At the HSE06 level, CdZn2Ga2O6 in R3m shows a calculated lowest direct band-gap energy E_dir of 1.918 eV.
At the HSE06@PBE level, Al4P3As in I-42m (+1% biaxial strain in the (001) plane, other dimensions held) shows a calculated electronic band gap of 2.12 eV.
According to PW91, HfZr2N3 in P-3m1 (remark: doubtful: it includes the strain energy of another functional's geometry) has an E_form of -1.78 eV/atom.
At the MACE-MPA-0 (machine-learned potential) level, MnAs in P63/mmc, hexagonal (input structure: wurtzite (B4)) (remark: not the ground state) shows an energy difference ΔE with respect to the Pnma phase of 268.6 meV atom⁻¹.
According to r²SCAN, TaNbW2S8 in Pmm2 (remark: doubtful: it includes the strain energy of another functional's geometry) has an E_form of -1.01 eV/atom.
At the r²SCAN level, SnGeC14 in P-4m2, tetragonal (under biaxial strain of -0.5% in the (001) plane) shows a calculated electronic band gap of 1.74 eV.
At the RPBE level, Al2Co in Fddd, orthorhombic shows an E_form of -0.39 eV/atom.
At the LDA level, Fe7Ge4 in P-6m2, hexagonal shows a total magnetic moment per atom of 1.07 μ_B/atom.
According to Stillinger-Weber (force field), Zn2SSe in P3m1, trigonal (under biaxial strain of -1% in the (0001) plane) has a strain energy Es of 1.838 meV atom⁻¹ and an average of the two in-plane principal stresses (tension taken as positive) of -1.402 GPa.
At the PBEsol level, TaSbO5 in Pm (-3% biaxial strain in the (001) plane) shows a V/N of 13.0 Å³/atom.
At the r²SCAN level, a sheet of Ga4SeS3 (-1.6% uniaxial strain in its plane, at right angles to a shortest lattice vector) (remark: doubtful) shows an E_vac − E_VBM of 6.38 eV.
At the LDA level, RuCo3 in P-6m2, hexagonal (remark: doubtful: it includes the strain energy of another functional's geometry) shows an E_form of 0.12 eV/atom.
According to PBE, SnGe in F-43m, cubic (-1.5% biaxial strain parallel to (110), zero out-of-plane strain) has a density of states within about 0.2 eV of the Fermi energy of 0.050 states/eV per atom, a strain energy Es of 4.676 meV atom⁻¹ and an average of the two in-plane principal stresses (tension taken as positive) of -1.757 GPa.
According to PBEsol, TaC in P3m1, trigonal (at p = 4 GPa) has a ΔV/V of -1.642 %.
According to PBE, a two-dimensional (2D) nanosheet of GeBi2Se2Te2 (uniaxial strain of +2% in the sheet plane, transverse to the shortest primitive vector) (remark: doubtful) has a work function φ of 4.53 eV.
According to PET-MAD-S 1.6 (machine-learned potential), Ti2SiGe in Pmma (+3% biaxial strain in the (100) plane) (remark: doubtful: it relaxed to a cell whose proportions differ from the given one's by over 8%) has a V/N of 17.4 Å³/atom.
According to MACE-MPA-0 (machine-learned potential), AlCuRuNb in Pmmm, orthorhombic (remark: doubtful: it relaxed to a cell whose proportions differ from the given one's by over 8%) has a Voigt–Reuss–Hill shear modulus of 42.00 GPa, a polycrystalline Young's modulus (Hill) of 117.1 GPa, a polycrystalline Poisson's ratio ν (Hill average) of 0.394, a longitudinal wave velocity of the polycrystalline aggregate of 5.445 km/s, an aggregate shear-wave velocity VS of 2.279 km/s and a Debye characteristic temperature from elastic data of 314.0 K.
At the LDA level, alpha-Sn in Fd-3m shows a density of states within about 0.2 eV of the Fermi energy of 0.067 states/eV per atom.
According to mBJ, Ti3Sr2BaO9 in P-3m1, trigonal (under biaxial strain of +1% in the (0001) plane) (remark: doubtful: the result may have an error that comes from the set-up or the analysis) has an average electron effective mass of 0.79 mₑ.
At the rSCAN level, Al2GaYO6 in R32, rhombohedral shows a calculated electronic band gap of 3.33 eV.
According to PBEsol, VTaIn2O8 in Amm2, orthorhombic (uniaxially strained by -1.2% along [010]) has a largest Ta–ligand distance in the first coordination shell of 1.894 Å and an avg. transverse strain εT of 0.566 %.
At the LDA level, AuAgSr2P2 in P-6m2, hexagonal (remark: doubtful) shows a density of states within about 0.2 eV of the Fermi energy of 0.043 states/eV per atom.
According to PBEsol, a two-dimensional (2D) nanosheet of Mo2S3Se (remark: doubtful) has an E_vac − E_CBM of 3.85 eV.
At the SCAN level, Nb2Mo2HfN5 in I4mm, tetragonal (remark: doubtful) shows a density of states within about 0.2 eV of the Fermi energy of 0.362 states/eV per atom.
According to PBE+D3(BJ), ZrTi2S6 in P-3m1, trigonal has an E_form of -1.46 eV/atom.
According to Stillinger-Weber (force field), ZnCdSe2 in P3m1, trigonal has an elastic tensor component C44 of 24.35 GPa.
According to PBE, GaAlAsSb in R3m has an E_form of -0.26 eV/atom.
At the GFN1-xTB (tight binding) level, VW3S8 in Pmm2, orthorhombic (+1.2% shear deformation between [001] and [100]) shows a density of states within about 0.4 eV of the Fermi energy of 0.382 states/eV per atom, a strain energy Es of 0.487 meV atom⁻¹ and a τ of 0.790 GPa.
At the PET-OMAD-S (machine-learned potential) level, CsSb2 in Fd-3m, cubic shows an E_form of -0.33 eV/atom.
According to TPSS, TaZrSi2 in Pmc21, orthorhombic has a density of states within about 0.4 eV of the Fermi energy of 0.434 states/eV per atom.
At the PBE+U level, BiMnSr2O6 in Fm-3m, cubic shows a V/N of 13.8 Å³/atom.
At the PET-OMat-S (machine-learned potential) level, GaAl3N4 in Pm-3m, cubic (at p = 4 GPa) shows a lowest q = 0 optical phonon frequency ν_opt (minus sign if imaginary) of 213.2 cm-1.